Computed values

bare W(110) versus amorphous SiO2 with 4.1 OH per nm², initial uptake of tris(dimethylamino)silane after the inhibitor aniline (100 Pa; a full layer wherever it stays), precursor at 10 Pa by transition-state theory on r2SCAN+rVV10 (no better than guessing on published processes) (remark: this method missed its lab check on sticking probabilities; first steps on ideal surfaces, not a film's selectivity; one patch of a glass that a learned potential made; the slab has a lower form; this approach missed its lab check on selectivity; uptake on W(110) is rough) → log10 of the uptake rate ratio of W(110) to SiO₂ at 150 °C -1.8, log10 of the uptake rate ratio of W(110) to SiO₂ at 250 °C -1.6, log10 of the uptake rate ratio of W(110) to SiO₂ at 350 °C -1.4